When rhombohedral Sc3C2 (R-3c) is calculated with r2SCAN meta-GGA, the reflectivity at 450 nm is 35 %, the reflectivity at 550 nm is 39 %, the reflectivity at 633 nm is 42 % and the reflectivity at 650 nm is 43 %.
We ran r2SCAN+rVV10 on tetragonal Y5BTe4 (I4) and found that its reflectivity at 450 nm is 28 %, its reflectivity at 550 nm is 28 %, its reflectivity at 633 nm is 27 % and its reflectivity at 650 nm is 27 %.